First-principles data

Q: What does r²SCAN+rVV10 give for the reaction HfCp(OMe)3 → Hf(C5H5)(OMe)2* + OMe* (HfCp(OMe)3 = (cyclopentadienyl)trimethoxohafnium) at a full inhibitor layer of bis(dimethylamino)dimethylsilane (bound by SiMe2(NMe2)2 → SiC4H12N* + C2H6N*; 1.3 per nm²) on W(110) (clean surface) (1.48 nm² supercell) (remark: not checked against measurements; a spectator ligand has slipped on or left its metal; an unconfirmed saddle; the inhibitors move aside, over an unknown barrier)?
A: The apparent barrier (transition state vs. separated reactants) is 1.30 eV, the barrier height measured from the adsorbed state is 1.95 eV and the increase in TS energy caused by the inhibitor, relative to the uninhibited surface, each at its best site is 4.60 eV.

Task: estimate the optB88-vdW//r²SCAN+rVV10 result for the reaction [C4H9S]* + Hf(MeCp)2Me(OMe) → Me* + [C4H9S]Hf(MeCp)2(OMe) (Hf(MeCp)2Me(OMe) = methoxo(methyl)bis(methylcyclopentadienyl)hafnium) at a full inhibitor layer of butanethiol (bound by BuSH → C4H9S* + ½ H2; 5.7 per nm²), less one molecule per cell, on Ru(0001) (clean surface) (1.57 nm² supercell) (remark: not checked against measurements; from a constrained structure, not a true saddle).
Answer: apparent barrier (transition state vs. separated reactants) 3.01 eV and barrier height measured from the adsorbed state 4.02 eV